DFT results

HfNi3 [R-3m] (r2SCAN structure) was studied in r2SCAN+SOC + Boltzmann transport with a constant relaxation time (remark: the same calculation in r2SCAN missed its lab check on Hall coefficients for a constant mean free path; the mean Hall coefficient's sign depends on the scattering that is assumed; so anisotropic that a polycrystal's value can lie far from the mean), where its ordinary RH (B ∥ a, B → 0, 295 K) equals 12.5 ×10⁻¹⁰ m³/C, its weak-field ordinary Hall constant at 295 K for a c-axis field (positive if hole-like) equals 44.7 ×10⁻¹⁰ m³/C and its orientationally averaged weak-field ordinary Hall coefficient at 295 K equals 23.2 ×10⁻¹⁰ m³/C.
Within RPBE//rev-vdW-DF2, the reaction Rh(acac)* + H* → Rh* + Hacac* on Rh(111) (Hacac: acetylacetone (enol), acac: acetylacetonate) (remark: this method puts whole depositions too far uphill) is found to have a reaction energy for separately adsorbed reactants and products of 0.57 eV.
The (Vac_Si–Vac_C) defect complex in zincblende silicon carbide (most favourable atomic arrangement for each defect charge) was studied in HSE06 (remark: not checked against measurements), where its change in charged-state formation energy at EF = VBM, q = -1, hydrostatic ΔV/V = -1.5% equals -40 meV, its change in charged-state formation energy at EF = VBM, q = -1, hydrostatic ΔV/V = +1.5% equals 16 meV, its strain-induced change in formation energy of the defect in charge state -1 with the Fermi level at the valence band maximum, most favourable orientation, (001) biaxial strain of -2% equals -341 meV, its strain-induced change in formation energy of the defect in charge state -1 with the Fermi level at the valence band maximum, most favourable orientation, (001) biaxial strain of +2% equals -285 meV, its ΔE_form (-1% strain, uniaxial stress ∥ [110], q = -1, EF at VBM, most stable orientation) equals -150 meV and its ΔE_form (+1% strain, uniaxial stress ∥ [110], q = -1, EF at VBM, most stable orientation) equals -76 meV.
Co at the (114)[1-10] Σ9 STGB of fcc Cu (substitutional at Cu site, 3.69 solute atoms/nm²) was studied in r2SCAN + Landauer transport (remark: this method missed its lab check on pure metals' clean boundaries; a lower structure may exist; the solute hardly binds there; the solute's site lies off the boundary plane; the functionals differ widely on the added resistance; what a magnetic solute adds depends strongly on the functional; may not be converged), where its excess specific resistance relative to the clean boundary equals 0.070 fΩ m², its area-normalized resistance equals 0.188 fΩ m², its R̄ equals 17.6 % and its conductance per area from the Landauer formula equals 0.9338 ×10¹⁵ S/m².
the dissociative attachment process e + TaH3 → H⁻ + TaH2 in the gas phase was studied in CCSD(T)//ωB97X-D3(BJ) (remark: not checked against measurements; a ground state's spin is unsure), where its thermochemical reaction threshold ΔE(0 K) equals 2.48 eV.
Within r2SCAN+SOC, LiMgAuSn [F-43m] (r2SCAN structure) (remark: the lattice has imaginary phonons at 295 K in one or more functionals) is found to have an average Fermi velocity of 8.92 ×10⁵ m/s.
An In atom (bonded to 6 O; 3.81 Å from the defect) at an O vacancy holding one H (charge +1; as H on metal; the missing O was bonded to 1 In, 2 Ga and 1 Zn; nearest metals Ga at 1.8 Å, In at 2.0 Å, Ga at 2.5 Å, Zn at 2.6 Å and Ga at 3.7 Å) in amorphous InGaZnO_x (In/Ga/Zn molar ratio 1/2/1) was studied in LAK on r2SCAN geometries (remark: such values missed their lab check, which had only other elements; a learned potential made the glass), where its QCC C_Q for In-115 equals -110 MHz.
The (H_i–O_N) defect complex in sinoite (disilicon dinitride oxide) (charge +1, spin 1/2, about C1 symmetry, nucleus: N with 3 Si at 1.69 to 1.75 Å, 2.53 Å from the atom with the most spin) was studied in HSE06 (remark: this charge is never the stable one), where its ¹⁴N isotropic hyperfine coupling constant equals 7.04 MHz, its axial part b of the ¹⁴N hyperfine interaction (A∥ = a_iso + 2b) equals 1.99 MHz, its ¹⁴N nuclear quadrupole coupling constant equals -2.31 MHz, its electric field gradient asymmetry parameter equals 0.16, its spin density integrated over the atom's Voronoi cell equals 0.032 electrons and its s-orbital spin population in the atom's PAW sphere equals 0.003 electrons.